DFT results

Q: What does PBEsol give for GaAuZr (space group P-6m2, #187)?
A: The ΔH_f is -0.67 eV atom⁻¹.

Task: estimate the r2SCAN+D3(BJ) result for BiInNa2I6 (space group R3, #146).
Answer: ΔH_f -1.10 eV atom⁻¹